Relaxed structures from a DFT study of In on Hf's site near the interface of amorphous HfO2 on amorphous InGaZnO4

They can include metastable forms and reference structures, such as a clean host or a free molecule. Learned potentials proposed many of the starting structures, and made any amorphous part.

A periodic cell (Ga40Hf79In41O320Zn40, net moment 1 μB), relaxed in HSE06:
520
Lattice="11 11 0 -11 11 0 0 0 26.3517" pbc="T T T"
O -4.951 8.412 0.119
O 6.067 8.405 0.102
O -3.124 12.055 0.064
O 7.93 12.06 0.061
In -9.288 9.315 0.246
In 1.725 9.315 0.243
O 4.376 5.719 0.427
O 4.357 16.733 0.428
O -5.819 11.09 0.478
O 5.189 11.092 0.488
Ga 0.865 4.319 0.713
O -7.571 8.283 0.664
O 3.439 8.275 0.661
Ga 0.875 15.33 0.72
In -1.393 2.088 0.928
O -0.611 5.587 0.859
In -1.466 13.155 0.884
O -0.603 16.608 0.887
Zn -5.767 13.025 1.006
Zn 5.216 13.03 1.022
O 0.204 7.957 1.126
O 0.186 18.973 1.126
O -3.334 9.784 1.521
O 7.671 9.782 1.51
Zn -4.033 7.466 1.583
Zn 6.974 7.486 1.592
O -3.814 5.401 1.679
O -3.812 16.421 1.69
In -6.157 9.563 1.81
In 4.839 9.564 1.812
In -1.296 9.528 1.859
O -10.255 10.292 1.865
O 0.741 10.286 1.854
In -9.102 12.028 1.916
In 1.873 12.034 1.911
In -1.296 20.524 1.879
O 0.75 2.818 1.981
O 1.843 5.355 1.976
Zn 7.266 11.594 2.05
O 0.776 13.849 1.999
O 1.845 16.372 1.979
Zn -3.725 11.596 2.067
Ga -1.995 5.495 2.201
In 3.635 6.603 2.181
O 3.635 13.141 2.216
O -7.352 13.153 2.208
Ga -1.996 16.513 2.223
In 3.63 17.607 2.193
O -2.223 7.432 2.3
O -2.225 18.446 2.328
O -4.397 13.422 2.382
O 6.603 13.409 2.392
Ga 0.656 6.758 2.467
Ga 0.645 17.764 2.463
O -1.76 3.656 2.629
O -1.763 14.673 2.63
O -1.751 11.9 2.663
O 9.254 11.86 2.676
O -5.651 7.745 2.774
O 5.348 7.747 2.773
O -7.79 10.441 2.828
O 3.2 10.434 2.82
Zn 2.96 3.782 2.905
Zn 2.941 14.774 2.905
Zn -4.808 15.221 2.917
Zn 6.192 15.213 2.927
O 1.987 7.819 3.115
O 1.978 18.827 3.111
O -5.142 10.843 3.394
O 5.853 10.835 3.395
O 4.501 4.909 3.471
O 4.494 15.895 3.465
O -0.54 5.918 3.62
Ga -9.364 9.615 3.572
Ga 1.631 9.612 3.568
O -0.538 16.929 3.637
Zn -6.755 11.93 3.712
Zn 4.231 11.917 3.71
In 0.102 3.84 3.784
Zn 8.147 13.449 3.842
Zn -2.849 13.461 3.84
In 0.098 14.85 3.791
O -0.717 9.293 3.92
O -0.712 20.288 3.938
O -9.784 11.609 4.1
O 1.212 11.608 4.092
O -3.357 5.996 4.534
In -1.902 7.595 4.503
O -3.351 16.991 4.549
In -1.9 18.596 4.53
O 1.989 4.017 4.581
In -0.817 11.373 4.585
In 10.187 11.365 4.601
O 1.984 15.021 4.591
In -5.22 7.196 4.742
In 5.779 7.183 4.738
Ga -4.161 10.383 4.851
Ga 6.832 10.379 4.853
O 3.674 17.857 4.949
O 3.674 6.856 4.965
O 7.267 8.646 4.989
O -3.726 8.651 4.981
O -4.221 14.281 5.043
O 6.773 14.285 5.035
O -0.796 2.642 5.19
O -2.828 11.672 5.242
O 8.167 11.669 5.242
O -0.798 13.651 5.198
O -8.949 9.438 5.427
O 2.04 9.439 5.426
O -7.258 12.7 5.399
O 3.735 12.691 5.398
In 3.622 15.86 5.537
In 3.615 4.859 5.551
Ga -3.756 4.827 5.895
Ga -3.756 15.822 5.91
Ga -8.006 8.036 6.133
Ga 2.986 8.039 6.14
In -8.988 11.623 6.085
In 1.999 11.63 6.085
Zn -5.569 13.165 6.068
Zn 5.425 13.165 6.056
O -5.376 5.629 6.308
O 5.622 5.625 6.313
O -5.029 11.096 6.327
O 5.968 11.095 6.331
O -1.097 7.505 6.448
O -0.055 10.762 6.492
O -1.1 18.503 6.476
O -0.049 21.745 6.5
O -6.26 8.493 6.717
O 4.725 8.505 6.732
Zn 0.362 8.809 6.749
Zn 0.369 19.797 6.764
Ga -0.376 3.057 6.936
Ga -0.379 14.061 6.945
Ga -3.27 11.986 7.09
Ga 7.721 11.986 7.088
O 0.055 4.77 7.426
O -2.686 4.908 7.396
O 1.793 7.444 7.382
O 0.046 15.773 7.445
O -2.695 15.907 7.421
O 1.806 18.44 7.381
Ga -6.137 10.162 7.469
Ga 4.848 10.175 7.477
O 0.988 1.928 7.591
O 3.273 4.526 7.566
Ga -1.25 6.101 7.575
O 0.983 12.934 7.608
O 3.275 15.52 7.551
Ga -1.264 17.102 7.607
Zn -5.456 6.988 7.722
Zn 5.53 6.993 7.719
O -7.882 10.717 7.697
O 3.106 10.74 7.704
O -4.534 13.253 7.713
O 6.456 13.261 7.702
O -1.82 2.181 7.761
O -1.819 13.185 7.777
Zn 1.724 5.627 8.089
O -2.558 10.606 8.079
O 8.436 10.613 8.084
Zn 1.725 16.619 8.076
In -0.625 11.399 8.438
In 10.378 11.395 8.43
O -3.837 7.311 8.7
O 7.156 7.328 8.688
O 0.565 9.556 8.827
O 0.57 20.543 8.839
In -3.214 3.474 8.92
In -3.214 14.471 8.946
O -5.267 10.422 9.035
O 5.717 10.451 9.043
Zn 2.022 2.286 9.145
O 4.48 6.463 9.249
Zn 2.002 13.288 9.172
Ga 4.193 15.562 9.228
O 4.478 17.46 9.24
Ga 4.192 4.559 9.252
O -0.785 6.682 9.32
In -3.464 9.219 9.277
In 7.523 9.231 9.279
Ga -8.65 10.014 9.253
Ga 2.336 10.033 9.26
O -0.8 17.674 9.354
Zn -5.506 12.402 9.453
Zn 5.476 12.428 9.453
O -7.075 13.707 9.537
O 3.905 13.727 9.568
Ga -0.134 8.341 10.047
O -7.398 8.923 10.017
O 3.601 8.938 9.995
O -4.914 15.52 9.998
O 6.083 15.505 9.976
O 2.37 5.43 10.099
O 2.37 16.411 10.095
Ga -0.14 19.34 10.065
O -8.863 11.496 10.262
O 2.123 11.504 10.287
O -3.851 12.99 10.309
O 7.16 12.98 10.284
O -0.92 0.938 10.387
O -0.931 11.924 10.4
In -4.704 6.619 10.545
In 6.295 6.641 10.534
Ga 3.125 7.17 10.525
Ga 3.125 18.149 10.526
O -2.02 3.983 10.604
O -1.748 9.032 10.6
O -1.754 20.054 10.604
O -2.064 14.987 10.679
Ga -1.413 5.71 10.778
Ga -1.432 16.709 10.822
O 1.338 2.78 10.929
O 1.36 7.935 11.048
O 1.32 13.785 10.963
O -4.542 8.788 11.089
O 6.433 8.815 11.081
Ga -6.111 9.846 11.11
Ga 4.872 9.886 11.092
O 1.357 18.903 11.055
O -5.994 11.671 11.285
O 4.996 11.712 11.296
In -2.684 11.726 11.396
In 8.322 11.699 11.363
Zn 0.638 0.655 11.539
Ga 1.68 4.436 11.614
O -2.86 6.45 11.612
Zn 0.615 11.689 11.574
In -7.625 12.872 11.55
In 3.351 12.892 11.579
Ga 1.648 15.459 11.616
O -2.876 17.499 11.612
Zn -4.186 14.43 11.713
Zn 6.777 14.378 11.69
O -6.493 6.738 11.842
O -0.029 5.235 11.889
O 4.514 6.777 11.855
O -0.037 16.242 11.927
O 3.471 3.945 12.116
O 3.374 14.948 12.239
In -1.138 3.267 12.463
In -2.438 8.481 12.54
O 0.306 20.984 12.541
O 0.291 10.013 12.572
In -1.151 14.3 12.578
In -2.43 19.488 12.554
O -6.766 9.429 12.802
O 4.177 9.465 12.77
Ga 4.429 5.261 12.856
Ga 1.024 8.375 12.934
O -3.057 13.213 12.916
O 7.955 13.201 12.881
Ga 4.428 16.248 12.879
Ga 1.036 19.344 12.939
O -2.953 10.54 13.02
O 8.042 10.541 13
O 6.14 15.532 13.123
O -0.194 1.608 13.191
O -4.859 15.569 13.17
O -0.638 7.532 13.333
O -8.336 12.07 13.32
O -0.213 12.617 13.266
O 1.968 6.771 13.425
O 2.655 12.095 13.357
O 1.966 17.722 13.44
O -0.637 18.549 13.375
Zn -5.449 8.334 13.534
Zn 5.485 8.327 13.463
O 1.169 3.972 13.577
Zn -3.282 5.805 13.694
O 1.015 14.938 13.691
Zn -3.382 16.88 13.743
O -3.769 7.653 13.839
O 7.188 7.723 13.841
O -1.618 4.639 13.973
Zn -0.68 10.765 13.993
Zn 10.356 10.754 13.963
O -1.742 15.761 13.961
Hf 0.202 5.778 14.108
Zn -7.726 10.374 14.144
Zn 3.249 10.372 14.16
Hf 0.173 16.783 14.188
Hf 1.461 2.187 14.453
Hf 1.483 13.175 14.532
Hf -3.548 11.991 14.645
Hf 7.46 11.981 14.61
O 4.143 5.551 14.665
O 4.26 16.566 14.704
O 1.859 19.902 14.719
O 1.814 8.92 14.751
O -5.303 13.279 15.078
O 5.717 13.266 15.08
Hf 2.951 7.205 15.242
Hf 2.997 18.189 15.226
O 4.695 8.238 15.302
O -6.271 8.254 15.348
O -1.998 10.908 15.406
O 9.015 10.906 15.36
Hf 5.628 15.241 15.407
Hf -5.517 15.257 15.422
O -10.297 11.348 15.507
O 0.696 11.391 15.541
O -3.68 5.175 15.632
O 6.132 10.841 15.727
O -4.881 10.852 15.748
O -2.482 13.363 15.704
O 8.494 13.369 15.691
O 1.617 5.729 15.789
O -8.082 13.685 15.836
O -3.972 16.393 15.808
O 1.661 16.743 15.803
O 0.155 2.803 15.945
O -0.821 6.041 15.899
O 3.005 13.673 15.858
O -0.785 17.035 15.99
O -7.635 10.785 16.056
O 3.376 10.774 16.068
In -2.081 15.397 16.102
Hf -1.83 4.298 16.171
O 0.314 13.801 16.195
Hf -6.445 12.296 16.537
Hf 4.612 12.25 16.541
Hf -0.964 1.179 16.56
Hf -0.98 12.21 16.608
Hf -9.651 9.767 16.697
Hf 1.311 9.766 16.739
Hf 5.846 9.029 16.754
Hf -5.141 9.062 16.802
O -3.477 8.045 16.942
O 7.547 8.103 16.913
O 2.402 7.881 17.134
O -0.186 8.275 17.133
O 2.436 18.886 17.112
O -0.144 19.297 17.123
O -5.824 15.135 17.324
O 5.403 15.275 17.35
Hf 0.594 6.421 17.424
Hf 0.667 17.462 17.425
Hf 1.77 3.343 17.492
O -0.116 4.358 17.63
Hf 1.923 14.306 17.571
O 0.014 15.268 17.679
O -0.506 10.618 17.815
O 10.491 10.621 17.819
O -2.694 4.649 17.936
O -5.893 7.414 17.921
O 5.106 7.412 17.889
O -2.744 15.559 18.039
Hf -1.95 8.759 18.135
O -5.146 12.447 18.069
O 5.944 12.467 18.064
Hf -4.238 17.083 18.111
Hf -1.929 19.753 18.117
Hf -4.25 6.127 18.172
O -1.668 2.008 18.274
O -7.562 13.212 18.271
O 3.574 13.214 18.28
O 2.28 10.249 18.372
O -8.731 10.253 18.353
O -1.649 12.929 18.352
O 2.096 5.147 18.537
O -5.893 9.908 18.547
O 5.131 9.927 18.507
O -3.042 10.386 18.574
O 8.016 10.399 18.59
O 2.184 16.14 18.553
O 1.003 1.991 18.679
O 1.151 12.965 18.765
Hf -7.451 8.487 19.013
Hf 3.565 8.495 19.007
O -2.868 18.152 19.149
O -2.868 7.207 19.216
Hf -5.804 14.178 19.173
Hf 5.297 14.205 19.178
O -0.392 16.981 19.216
Hf -1.164 3.797 19.281
O -0.407 6.146 19.313
Hf -1.224 14.732 19.294
Hf 9.678 11.468 19.615
O -5.176 16.239 19.645
O 1.656 18.718 19.64
O -5.15 5.299 19.709
O 1.685 7.774 19.694
Hf -1.316 11.367 19.683
Hf -8.463 11.821 19.691
Hf 2.627 11.817 19.717
Hf -4.687 11.236 19.77
Hf 6.349 11.231 19.756
O -0.998 8.998 19.964
O -1.004 19.77 19.969
O -4.167 13.476 20.194
O 6.901 13.527 20.206
Hf 1.385 5.776 20.36
O -6.459 12.258 20.387
O 4.629 12.261 20.4
Hf 1.395 16.708 20.359
O -2.371 4.789 20.5
O 4.282 7.572 20.646
O -8.024 9.89 20.616
O 3.037 9.902 20.627
O -10.505 11.116 20.582
O 0.543 11.158 20.65
O -2.34 15.755 20.57
O -1.29 2.224 20.734
O 0.412 4.056 20.729
O -6.746 7.58 20.662
O 0.438 14.989 20.706
O -1.297 13.17 20.781
O -6.859 14.814 20.797
O 4.204 14.804 20.792
Hf -1.736 6.673 20.91
O -2.897 11.144 20.939
O 8.149 11.155 20.931
Hf -1.739 17.689 20.866
Hf 0.815 9.115 21.045
Hf 0.795 20.077 21.013
O 6.021 9.894 21.438
O -8.756 12.976 21.394
O 2.329 12.966 21.419
O -5.016 9.9 21.461
Hf 4.668 5.701 21.574
Hf 4.681 16.703 21.591
O 0.166 7.03 21.743
Hf -3.482 14.532 21.748
O 0.172 17.952 21.699
Hf -3.405 3.569 21.774
Hf 0.419 13.21 21.848
O -3.08 18.795 21.844
Hf 0.366 2.265 21.89
O -3.06 7.809 21.89
O 2.549 5.925 21.974
O 2.553 16.884 21.971
O -4.485 5.205 22.289
Hf -6.82 9.201 22.252
Hf 4.213 9.21 22.259
Hf -6.891 13.314 22.324
Hf 4.173 13.32 22.336
O -4.496 16.203 22.264
Hf 7.928 9.746 22.379
Hf -3.101 9.762 22.415
O 2.099 8.676 22.606
O -0.929 9.546 22.582
O 2.065 19.64 22.584
O -0.908 20.509 22.562
O -2.063 5.557 22.835
O -6.981 11.206 22.844
O 4.086 11.211 22.855
O -4.86 13.418 22.891
O 6.22 13.439 22.907
O -2.053 16.627 22.874
O -5.91 7.37 23.087
O 5.093 7.375 23.087
O -2.193 2.837 23.237
O 4.14 4.274 23.211
O 4.167 15.267 23.214
O -2.324 13.889 23.273
O 0.59 0.819 23.446
Hf 1.549 6.95 23.441
Hf 1.536 17.916 23.427
O 0.447 3.405 23.537
O 0.618 11.799 23.459
O 0.387 14.362 23.513
Hf -3.754 6.707 23.568
Hf -3.744 17.706 23.551
O -2.492 11.095 24.03
O 8.53 11.087 24.006
O -3.76 8.749 24.126
O 7.27 8.747 24.1
Hf -1.297 4.414 24.347
O -7.744 13.095 24.303
O 3.274 13.098 24.305
Hf -1.312 15.399 24.337
Hf -0.598 10.413 24.374
Hf -0.58 21.388 24.361
O -7.04 9.25 24.493
O 3.985 9.259 24.506
O 0.105 6.019 24.579
O -4.884 11.299 24.58
O 6.143 11.311 24.601
Hf -3.713 12.995 24.591
Hf 7.385 12.956 24.556
O 0.095 17.006 24.584
O 2.965 6.333 24.695
O 2.958 17.331 24.682
O -5.105 5.85 24.902
O 0.626 8.629 24.895
Hf -6.878 11.219 24.869
Hf 4.141 11.232 24.882
O -5.103 16.831 24.881
O 0.627 19.618 24.892
Hf 1.207 2.045 25
Hf 1.201 13.053 24.996
Hf 3.993 4.351 25.17
O -2.48 6.361 25.222
Hf 3.99 15.35 25.177
Hf -6.421 7.417 25.318
Hf 4.592 7.416 25.31
O -2.507 17.344 25.267
O -2.804 3.63 25.517
O -2.758 14.594 25.62
O -5.441 14.071 25.739
Hf -3.716 10.018 25.789
Hf 7.3 10.006 25.779
O 5.532 14.097 25.787
O -0.18 0.764 25.918
O -0.28 3.301 25.934
Hf -0.828 7.272 25.85
O -1.688 9.238 25.896
O -0.205 11.807 25.923
O -0.257 14.335 25.933
Hf -0.837 18.261 25.852
O -1.687 20.23 25.878
O 2.247 3.684 26
O 2.25 14.686 25.998
O -8.614 11.365 26.124
O 2.382 11.364 26.121
Zn -4.141 15.822 26.239
Zn -4.2 4.763 26.251
